- 1T-titanium(IV) telluride (P-3m1): MACE-MPA-0 (machine-learned potential) (remark: doubtful: it includes the strain energy of another functional's geometry) ΔH_f -0.70 eV per atom; vs experiment: formation enthalpy -0.736 eV/atom
- PbSnSSe (P4/mmm), +2% strain applied along the [110] axis: DFT-LDA lattice parameter along the a axis 4.195 Å, lattice parameter c 5.883 Å, ρ_calc 7.010 g/cm^3, average nearest-neighbor distance ⟨d_NN⟩ 2.934 Å, shortest Pb–X distance (X in the first shell) 2.934 Å, longest Pb bond length in the first coordination shell 2.998 Å
- MnFe2Si (Fm-3m), +2.4% strain along the [111] axis, no transverse cell relaxation: DFT (PBEsol) calculated band gap E_g 0.00 eV
- Ga5AlN6 (Cm): PET-OMAD-S (machine-learned potential) (remark: without LO-TO splitting) ω_max(Γ) 713 cm⁻¹
- Ba2SrTi3O9 (P4/mmm), -4.5% strain along the [100] axis, no transverse cell relaxation: DFT (r2SCAN) average nearest-neighbor distance ⟨d_NN⟩ 2.097 Å, shortest O–X distance (X in the first shell) 1.896 Å, longest O bond length in the first coordination shell 2.013 Å
- RuSi2 (Fm-3m), at the lattice parameters of CoSi2: DFT (PBEsol) (remark: without LO-TO splitting) ω_max(Γ) 401 cm⁻¹
- CuAl (Pm-3m): DFT (PBE) (remark: doubtful: the cell is unstable against strain in DFT) elastic tensor component C11 96.40 GPa, elastic tensor component C12 122.6 GPa, elastic tensor component C44 42.27 GPa
- Hf2TiNbN4 (R3m), biaxial ε_∥ = -1%, (0001) plane: DFT (PBEsol) out-of-plane strain ε_⊥ for the (0001) orientation 0.904 %
- Ca3CoSi2O8 (C2/c): PBE+U average volume per atom 12.2 Å^3/atom
- Al3PN2 (Cmc21): DFT (PBEsol) lattice parameter along the a axis 10.15 Å, lattice parameter b 5.765 Å, lattice parameter c 5.333 Å, ρ_calc 2.979 g/cm^3, average nearest-neighbor distance ⟨d_NN⟩ 1.982 Å
- Mg2SSe (P4/mmm): WC average electron effective mass 0.31 m0
- AuAg2Bi2 (Cmce), -1.2% biaxial strain in the (100) plane: DFT (r2SCAN) energy relative to the unstrained structure 2.534 meV atom⁻¹, mean in-plane stress σ_∥ (positive = tensile) -1.644 GPa